DFT results

We ran r2SCAN+rVV10 on C15H13F2NO4 in P-1 and found that its energy offset between the first and second valence bands is 0.31 eV. We ran r2SCAN+rVV10 on C3H3AgN2 in Pbca and found that its energy offset between the first and second valence bands is 0.00 eV. We ran r²SCAN on AgAlP₂O₇ in P2₁/c and found that its energy offset between the first and second valence bands is 0.00 eV. When CaIr₄In₂Ge₄ in I-42m is calculated with r²SCAN, the energy offset between the first and second valence bands is 0.44 eV. We ran r²SCAN on Ca₂P₂O₇ in C2/m and found that its energy offset between the first and second valence bands is 0.20 eV. We ran r²SCAN on Na₂ZrPoO₆ in R-3 and found that its energy offset between the first and second valence bands is 0.00 eV. When ordered Rb₁.₅Li₀.₅CdH₄ in P-3m1 is calculated with r²SCAN, the energy offset between the first and second valence bands is 0.06 eV. When Cs₂Sn₂Ge₂O₇ in P-3m1 is calculated with r²SCAN, the energy offset between the first and second valence bands is 0.70 eV. We ran r2SCAN+rVV10 on K₂TbScTe₄ in P2/m and found that its energy offset between the first and second valence bands is 0.00 eV. When RbK₂Zn₂F₇ in I4/mmm is calculated with r²SCAN, the energy offset between the first and second valence bands is 0.00 eV. When C₁₂H₁₀N₂O in Pc is calculated with r2SCAN+rVV10, the energy offset between the first and second valence bands is 0.00 eV. When KSH in P2₁/m is calculated with r²SCAN, the energy offset between the first and second valence bands is 0.00 eV. When CaSbO₂Br in P2₁/m is calculated with r²SCAN, the energy offset between the first and second valence bands is 0.67 eV. We ran r²SCAN on YTaO2(TeO3)2 in Cmce and found that its energy offset between the first and second valence bands is 0.00 eV. When marcasite-type RuP2 in Pnnm is calculated with r²SCAN, the energy offset between the first and second valence bands is 0.00 eV. We ran r²SCAN on Ba(SCN)₂ in C2/c and found that its energy offset between the first and second valence bands is 0.00 eV. When LiMgRhF₆ in P4₂nm is calculated with r²SCAN, the energy offset between the first and second valence bands is 0.00 eV. When ordered RbK₀.₅Na₀.₅O in Ibam is calculated with r²SCAN, the energy offset between the first and second valence bands is 0.05 eV. When BaCdSiSe₄ in Ama2 is calculated with r2SCAN+rVV10, the energy offset between the first and second valence bands is 0.03 eV. When C14H11ClO2 in P-1 is calculated with r2SCAN+rVV10, the energy offset between the first and second valence bands is 0.01 eV. We ran r²SCAN on PmZn₃P₃ in P6₃/mmc and found that its energy offset between the first and second valence bands is 0.00 eV. When Na₂MoO₄ in Fd-3m is calculated with r²SCAN, the energy offset between the first and second valence bands is 0.00 eV. We ran r2SCAN+rVV10 on CsIn₇S₉ in Pmmn and found that its energy offset between the first and second valence bands is 0.00 eV. We ran r2SCAN+rVV10 on Hg₂(H₄TeO₆)(H₆TeO₆)·2H₂O in P-1 and found that its energy offset between the first and second valence bands is 0.36 eV. When Sc₂Se₃ in C2/c is calculated with r²SCAN, the energy offset between the first and second valence bands is 0.03 eV. When C2H10K4N2OPbSe4 in P-1 is calculated with r2SCAN+rVV10, the energy offset between the first and second valence bands is 0.00 eV. When BaAg2GeS4 in I-42m is calculated with r²SCAN, the energy offset between the first and second valence bands is 1.32 eV. When K2Cd3Br8 in C2/m is calculated with r2SCAN+rVV10, the energy offset between the first and second valence bands is 0.04 eV. We ran r2SCAN+rVV10 on C₁₂H₁₄Br₂SiZr in C2/c and found that its energy offset between the first and second valence bands is 0.01 eV. We ran r2SCAN+rVV10 on LiTlHgF₄ in P2₁/m and found that its energy offset between the first and second valence bands is 0.00 eV. When MgAl₂S₄ in Pnma is calculated with r²SCAN, the energy offset between the first and second valence bands is 0.00 eV. When BiHfNbO₆ in P4₂nm is calculated with r²SCAN, the energy offset between the first and second valence bands is 0.13 eV.